Simulation summary

amorphous InGaZnO4 (cooled at 270 K/ps), defect-free, quenched sample 4
functional: HSE06 ΔSCF on r2SCAN geometries
remark: such values missed their lab check; a learned potential made the glass
shift in the average binding-energy separation (O 1s minus In 3d) with respect to crystalline In2O3: 0.11 eV
change in the site-averaged binding-energy spacing ΔEB(O 1s − Ga 2p) on going from crystalline β-Ga2O3 to the sample: -0.52 eV
shift in the average binding-energy separation (O 1s minus Zn 2p) with respect to crystalline ZnO: -0.39 eV

non-crystalline In–Ga–Zn oxide with [In]:[Ga]:[Zn] = 3:1:2, defect-free, melt-quenched sample 5
functional: r2SCAN ΔSCF
remark: such values missed their lab check; a learned potential made the glass
shift in the average binding-energy separation (O 1s minus In 3d) with respect to crystalline In2O3: 0.12 eV
change in the site-averaged binding-energy spacing ΔEB(O 1s − Ga 2p) on going from crystalline β-Ga2O3 to the sample: -0.32 eV
shift in the average binding-energy separation (O 1s minus Zn 2p) with respect to crystalline ZnO: -0.31 eV

non-crystalline In–Ga–Zn oxide with [In]:[Ga]:[Zn] = 1:1:2, free of defects
functional: HSE06 ΔSCF on r2SCAN geometries
remark: such values missed their lab check; a learned potential made the glass
change in the mean binding-energy difference O 1s less In 3d (relative to crystalline In2O3, highest of 6 quenched samples): 0.19 eV
1σ spread of the change in the mean binding energy difference (O 1s − In 3d) across 6 quenched samples: 0.05 eV
change in the mean binding-energy difference O 1s less Zn 2p (relative to crystalline ZnO, mean over 6 quenched samples): -0.32 eV
change in the mean binding-energy difference O 1s less Zn 2p (relative to crystalline ZnO, lowest of 6 quenched samples): -0.36 eV
change in the mean binding-energy difference O 1s less Zn 2p (relative to crystalline ZnO, highest of 6 quenched samples): -0.28 eV
1σ spread of the change in the mean binding energy difference (O 1s − Zn 2p) across 6 quenched samples: 0.03 eV

amorphous In-Ga-Zn oxide (In:Ga:Zn = 10:1:1), defect-free, quenched sample 3
functional: r2SCAN ΔSCF
remark: such values missed their lab check; a learned potential made the glass
shift in the average binding-energy separation (O 1s minus In 3d) with respect to crystalline In2O3: -0.07 eV
change in the site-averaged binding-energy spacing ΔEB(O 1s − Ga 2p) on going from crystalline β-Ga2O3 to the sample: -0.34 eV
shift in the average binding-energy separation (O 1s minus Zn 2p) with respect to crystalline ZnO: -0.34 eV

amorphous In2O3, defect-free, quenched sample 1
functional: r2SCAN ΔSCF
remark: such values missed their lab check; a learned potential made the glass
shift in the average binding-energy separation (O 1s minus In 3d) with respect to crystalline In2O3: -0.14 eV

amorphous In-Ga-Zn oxide (In:Ga:Zn = 5:1:3), defect-free, quenched sample 3
functional: HSE06 ΔSCF on r2SCAN geometries
remark: such values missed their lab check; a learned potential made the glass
shift in the average binding-energy separation (O 1s minus In 3d) with respect to crystalline In2O3: -0.03 eV
change in the site-averaged binding-energy spacing ΔEB(O 1s − Ga 2p) on going from crystalline β-Ga2O3 to the sample: -0.25 eV
shift in the average binding-energy separation (O 1s minus Zn 2p) with respect to crystalline ZnO: -0.35 eV

non-crystalline In–Ga–Zn oxide with [In]:[Ga]:[Zn] = 3:2:1, defect-free, melt-quenched sample 1
functional: r2SCAN ΔSCF
remark: such values missed their lab check; a learned potential made the glass
shift in the average binding-energy separation (O 1s minus In 3d) with respect to crystalline In2O3: 0.12 eV
change in the site-averaged binding-energy spacing ΔEB(O 1s − Ga 2p) on going from crystalline β-Ga2O3 to the sample: -0.42 eV
shift in the average binding-energy separation (O 1s minus Zn 2p) with respect to crystalline ZnO: -0.37 eV

non-crystalline In–Ga–Zn oxide with [In]:[Ga]:[Zn] = 5:1:6, defect-free, melt-quenched sample 2
functional: LAK ΔSCF on r2SCAN geometries
remark: such values missed their lab check; a learned potential made the glass
shift in the average binding-energy separation (O 1s minus In 3d) with respect to crystalline In2O3: -0.07 eV
change in the site-averaged binding-energy spacing ΔEB(O 1s − Ga 2p) on going from crystalline β-Ga2O3 to the sample: -0.24 eV
shift in the average binding-energy separation (O 1s minus Zn 2p) with respect to crystalline ZnO: -0.48 eV

non-crystalline In–Ga–Zn oxide with [In]:[Ga]:[Zn] = 1:2:1, defect-free, melt-quenched sample 3
functional: r2SCAN ΔSCF
remark: such values missed their lab check; a learned potential made the glass
shift in the average binding-energy separation (O 1s minus In 3d) with respect to crystalline In2O3: 0.20 eV
change in the site-averaged binding-energy spacing ΔEB(O 1s − Ga 2p) on going from crystalline β-Ga2O3 to the sample: -0.27 eV
shift in the average binding-energy separation (O 1s minus Zn 2p) with respect to crystalline ZnO: -0.18 eV